Computed values

| Compound | Space group | Case | Method | Remark | Axial component b of the ¹⁸¹Ta hyperfine tensor (A∥ = A_iso + 2b) [MHz] |
|---|---|---|---|---|---|
| HfZrO4 | Pc | Ga on Hf's site next to Ta on Hf's site, polar orthorhombic phase, Hf and Zr in alternate (001) planes, charge +1, spin 1/2, about C1 symmetry, nucleus: Ta with 7 O at 1.92 to 2.27 Å, part of the defect, 4.22 Å from the atom with the most spin | r2SCAN on HSE06 geometries | transition-metal guests' couplings missed their lab check; a lower, rearranged state exists; the isotropic part lacks core polarization; in a test radical the isotropic part was over 25% off the all-electron value | 0.47 |